Q: What does transition-state theory on r2SCAN+rVV10 give for the reaction O-H* + SiMeCl3 → O-SiMeCl2* + HCl (first ligand exchange) on (101)-oriented alpha-cristobalite SiO2 with a silanol number of 4.9 OH/nm2 (all single silanols) (in-plane supercell area of 1.63 nm²) (remark: this method missed its lab check on barriers)?
A: The log10(k/s⁻¹) from the adsorbed state at 300 °C is 4.1 and the log10(k/s⁻¹) from the adsorbed state at 400 °C is 5.2.

Task: estimate the transition-state theory on HSE06-D3(BJ)//r2SCAN+rVV10 with a CCSD(T) cluster correction result for the reaction SiH3* + H* → SiH2* + H2(g) (elimination from an adsorbed fragment; the group's H leaves with the other site's H) at two neighbouring rebonded atoms at a step's foot (Si-SiH3 and Si-H) on otherwise H-covered Si(001)-2×1 with rebonded SB steps (4.73 nm² cell) (remark: not checked against measurements).
Answer: log10 k (k in s⁻¹) at 400 °C -12.1, log10 k (k in s⁻¹) at 600 °C -6.4, log10 k (k in s⁻¹) at 800 °C -2.9 and log10 k (k in s⁻¹) at 1000 °C -0.4

Task: estimate the transition-state theory on rev-vdW-DF2//r2SCAN+rVV10 result for the reaction Cl* + H* → HCl(g) (recombinative desorption) at the two atoms of one dimer (Si-Cl and Si-H) on otherwise hydrogen-terminated silicon (001)-(2×1) with one antimony atom in the nearest equivalent top site not bonded to the reaction site (no H on Sb, 2.36 nm² surface cell) (remark: r2SCAN+rVV10 missed its lab check on barriers; the products lie above the transition state; the saddle may be that of another motion).
Answer: log10 k (k in s⁻¹) at 400 °C -4.4, log10 k (k in s⁻¹) at 600 °C 0.0, log10 k (k in s⁻¹) at 800 °C 2.8 and log10 k (k in s⁻¹) at 1000 °C 4.7

Task: estimate the transition-state theory on r2SCAN+rVV10 result for the reaction N2H4 → NHNH2* + H* (dissociative adsorption) on clean rhodium (111) surface (A = 0.99 nm² per surface cell) (remark: this method missed its lab check on barriers; r2SCAN+rVV10's magnetism here may be an artefact).
Answer: log10(k/s⁻¹) from the adsorbed state at 100 °C 3.7, log10(k/s⁻¹) from the adsorbed state at 200 °C 5.7, log10(k/s⁻¹) from the adsorbed state at 300 °C 7.0 and log10(k/s⁻¹) from the adsorbed state at 400 °C 7.9

Q: What does transition-state theory on HSE06-D3(BJ)//r2SCAN+rVV10 give for the reaction O-GaMe2* + H2O → O-GaMe(OH)* + CH4 (co-reactant's ligand exchange; following O-H* + GaMe3 → O-GaMe2* + CH4; the grafted Ga is bonded to one O and one OH of the surface) on hydroxylated rutile SnO2(110) with 4.7 terminal and 4.7 bridging OH groups per nm² (A = 1.29 nm² per surface cell) (remark: r2SCAN+rVV10 missed its lab check on barriers; sensitive to the slab's thickness)?
A: The log10(k/s⁻¹) from the adsorbed state at 300 °C is 2.3 and the log10(k/s⁻¹) from the adsorbed state at 400 °C is 4.0.

Q: What does transition-state theory on rev-vdW-DF2//r2SCAN+rVV10 give for the reaction Me* → CH2* + H* (ligand's decomposition on a metal; following CH4 → Me* + H) on clean molybdenum (110) surface (A = 1.12 nm² per surface cell)?
A: The log10 k (k in s⁻¹) at 100 °C is 6.1, the log10 k (k in s⁻¹) at 200 °C is 7.6, the log10 k (k in s⁻¹) at 300 °C is 8.6 and the log10 k (k in s⁻¹) at 400 °C is 9.3.

Task: estimate the transition-state theory on ωB97M-V//r2SCAN+rVV10 result for the reaction N-H* + ZnEt2 → N-ZnEt* + C2H6 (first ligand exchange) on AlN(10-10) with adsorbed NH2 (one per top Al) and H (one per top N) (A = 0.93 nm² per surface cell) (remark: r2SCAN+rVV10 missed its lab check on barriers).
Answer: log10(k/s⁻¹) from the adsorbed state at 100 °C 3.6, log10(k/s⁻¹) from the adsorbed state at 200 °C 5.4, log10(k/s⁻¹) from the adsorbed state at 300 °C 6.6 and log10(k/s⁻¹) from the adsorbed state at 400 °C 7.4

Q: What does transition-state theory on r2SCAN+rVV10 give for the reaction H* + H* → H2(g) (recombinative desorption) at an adatom and the nearest rest atom (N-H and Ga-H) on H-covered GaN(0001)-2×2 with N adatoms (1.05 nm² cell) (remark: this method missed its lab check on barriers)?
A: The log10 k (k in s⁻¹) at 700 °C is -2.1, the log10 k (k in s⁻¹) at 900 °C is 0.6 and the log10 k (k in s⁻¹) at 1100 °C is 2.5.